Calculated properties

At the r²SCAN level, a (11-20) slab of Hg5SSe4 [No. 160] (6.5 Å film) shows a conduction band minimum below the vacuum level of 4.54 eV.

According to SevenNet-l3i5 (machine-learned potential), HfTa2Nb3N6 [Pm] has an average volume per atom of 11.0 Å³/atom.

At the r2SCAN+rVV10 level, a (11-20) slab of NiCu2Al4 [No. 160] (4.1 Å film) (remark: doubtful) shows a density of states within about 0.2 eV of the Fermi energy of 0.684 states/eV per atom.

According to rigid-ion Morse (force field), a (0001) slab of Fe2O3 [No. 167] (4.4 Å film) has a surface formation energy of 3.64 J/m². Measurements on Fe2O3 (haematite, R-3c) find a mean surface energy of 1.357 J/m² (surface free energy in vacuo).